Calculated properties

Gd4BiSbN4 (P4/mmm) by HSE06 => E$_{form}$ -0.72 eV atom⁻¹
ZnHgSeTe (C2), P1 configuration, 67% heteroatomic pairs by HSE06 => mass density 6.763 g/cm³, mean distance to the closest neighbouring atom 2.589 Å
C$_3$H$_3$N$_7$O$_3$ (P$\bar{1}$), (100) biaxial strain, ε = +1.6% by CAM-B3LYP => calculated direct band gap 7.538 eV
ScHSSe (Cmc21) by HSEsol => calculated direct band gap 2.393 eV
Pb2AlTaO6 (P4/mmm), P4/mmm order with 67% unlike pairs by HSE06 => energy per atom referenced to the Fm$\bar{3}$m atomic arrangement 41.65 meV/atom
LaYAl2O6 (Imm2), +1.6% uniaxial strain along [100] by HSE06@PBE => calculated band gap E$_g$ 5.89 eV
intermetallic FeCoPd$_4$Ni$_5$ (Cm), (001) biaxial strain, ε = +1.5% by HSE06 => calculated band gap E$_g$ 0.00 eV
NpSO$_5$, nanosheet by PBEsol+U+D3(BJ) => ionization potential (IP) 7.51 eV